Crystal  Symmetry  Functional  Result
Mg3Al  P63/mmc  r2SCAN meta-GGA  C_abs/V of a small sphere in water (400–700 nm) 5.6 μm²/μm³; C_abs/V of a small sphere in water (700–1350 nm) 1.5 μm²/μm³
hexagonal Zr6PtAs2  P-62m, hexagonal  r2SCAN meta-GGA  volume per atom 20 Å3/atom
rhombohedral BaPtAg2In4  R-3m, rhombohedral  r2SCAN meta-GGA  absorptive part of the interband relative permittivity at 0.5 eV 47; absorptive part of the interband relative permittivity at 0.75 eV 44; absorptive part of the interband relative permittivity at 1 eV 30; absorptive part of the interband relative permittivity at 1.25 eV 21; absorptive part of the interband relative permittivity at 1.5 eV 17; absorptive part of the interband relative permittivity at 2 eV 20
monoclinic RaCrTeO6  C2, monoclinic  r2SCAN meta-GGA  electron effective mass m* 16.00 m0